## surface step Ti(CH₃)(ads) → Ti(ads) + CH₃(ads) on TiN(100) with mixed N/Ti termination
RPBE//rev-vdW-DF2 results
remark: this method puts whole depositions too far uphill
reaction energy (each species adsorbed separately): 0.88 eV

## the reaction MoBr4* → MoBr3* + Br* on Mo(110) precovered with 5.3 Br per nm², 1.12 nm² cell
rev-vdW-DF2 results
remark: this method puts whole depositions too far uphill; it may split as it lands; the layer rearranges into a higher form than its reference, and a lower one may exist
reaction energy (each species adsorbed separately): -0.68 eV

## clean (0001) surface of ruthenium, reaction Ta(NMe2)5 → C10H29N5Ta* + H* (by C-H scission; Ta(NMe2)5 = pentakis(dimethylamido)tantalum) at a full inhibitor layer of bis(dimethylamino)dimethylsilane (bound by SiMe2(NMe2)2 → SiC6H17N2* + ½ H2; 1.9 per nm²), 1.57 nm² cell
optB88-vdW//r2SCAN+rVV10 results
remark: not checked against measurements; a product has no bond to the surface, and might desorb; the inhibitors move aside, over an unknown barrier
reaction energy (from the separated reactants to the adsorbed products): 0.13 eV

## elementary step cyclo[C(CH₂CH₃)(O)CHCHCHCH]* → cyclo[C(CH₂CH₃)(O)CHCCHCH]* + H* on the Ir(211) surface
r2SCAN+rVV10//rev-vdW-DF2 results
remark: not checked against measurements
reaction energy (each species adsorbed separately): 0.40 eV

## CH₂NH₂* dissociation into CH₂* and NH₂* on the Al/Ni-terminated NiAl(110) surface
r2SCAN+rVV10//rev-vdW-DF2 results
remark: not checked against measurements
reaction energy (each species adsorbed separately): 0.11 eV

## methylated amorphous SiO₂ with 2.8 × 10¹⁴ Si-CH₃/cm² and 1.4 × 10¹⁴ OH/cm² (SiOCH model), reaction O-H* + BuCN → O-(BuCN·H)* (BuCN = pentanenitrile), 1.45 nm² cell
ωB97M-V//r2SCAN+rVV10 results
remark: not checked against measurements; one patch of a glass that a learned potential made; the slab may have a lower form
reaction energy (from the separated reactants to the adsorbed products, with the surface annealed): -0.66 eV

## bond scission of adsorbed CH₃CHCH₂ that gives CH₃CHCH* and H* on rhodium (111)
r2SCAN+rVV10//rev-vdW-DF2 results
remark: not checked against measurements; the slab's lower magnetic state isn't used
reaction energy (each species adsorbed separately): -0.22 eV